Crystal  Symmetry  System  Functional  Remark  Result
isolated V⁰–Cu⁰ atom pair  -  lowest-energy electronic solution found, vs. two non-interacting atoms  scalar-relativistic LDA  not checked against measurements  energy relative to the separated atoms at R = 1.8 Å -0.938 eV; energy relative to the separated atoms at R = 2 Å -2.113 eV
rhodium metal (Rh)  Fm-3m  W solute substituting for Rh at the 60° dislocation with Burgers vector 1/2⟨110⟩, Burgers vector b = 1/2⟨110⟩, ξ = ⟨110⟩, glide on (111), linear defect density of 1 per 8.0 Å  DFT-PBEsol  -  dNN(W) at the dislocation core 2.61 angstrom; Löwdin Q(W), core site 0.31 e; distance r from the core center, most stable site 3.6 angstrom; excess Voronoi volume of its most stable site in the clean dislocation core 4.0 %
amorphous InGaZnO4 of low density (5.24 g/cm³)  -  O atom (bonded to 2 Ga and 1 Zn; 3.13 Å from the defect) at an O vacancy (charge 0; the missing O was bonded to 2 Ga and 1 Zn; nearest metals Ga at 1.6 Å, Ga at 1.7 Å, Zn at 2.6 Å, Ga at 3.3 Å and Zn at 3.5 Å)  HSE06 on r2SCAN geometries  such values missed their lab check; a learned potential made the glass  ¹⁷O quadrupolar coupling constant C_Q 5.61 MHz
SiH2CH3(ads) → SiHCH3(ads) + H(ads) on Ni-terminated δ-Ni2Si(100) (axes b < a < c)  -  -  r2SCAN+rVV10//rev-vdW-DF2  not checked against measurements  reaction energy relative to isolated adsorbed species, without coadsorbate interactions 0.42 eV
NH2-functionalized α-cristobalite SiO2(101) with 4.9 groups/nm²  -  reaction N-H* + Hf(NEtMe)4 → N-Hf(NEtMe)3* + HNEtMe (first ligand exchange), periodic surface cell, 1.63 nm²  r2SCAN+rVV10  the surface is metastable, as it has a lower form  d(H–N) at the TS (bond formed) 1.33 angstrom; d(Hf–N) at the TS (bond formed) 2.44 angstrom; TS bond length of the N–H bond that is cleaved 1.29 angstrom; TS bond length of the Hf–N bond that is cleaved 2.22 angstrom; lower bound on ν_imag at the transition state 1041 1/cm
ferroelectric lithium tantalate  R3c  Ru substitutional on Li (Ru_Li)  DFT-r2SCAN  the spin is unsure  number of unpaired electrons in the +5 charge state 2; number of unpaired electrons in the +4 charge state 3; number of unpaired electrons in the +3 charge state 2; number of unpaired electrons in the +2 charge state 1; number of unpaired electrons in the +1 charge state 0.0; number of unpaired electrons in the 0 charge state 1
wurtzite GaN  P63mc  O on N's site next to interstitial H, charge 0, atom: O with 4 Ga at 1.92 to 2.13 Å, part of the defect  DFT-r2SCAN  -  ground-state partial charge on oxygen from Bader analysis -1.33 e
gaseous ZrHCl  -  name: chlorohydridozirconium  r2SCAN-D4//ωB97X-D3(BJ)  the singlet is spin-contaminated, so the true gap is probably about twice this  electronic energy of the singlet state with respect to the triplet state 0.16 eV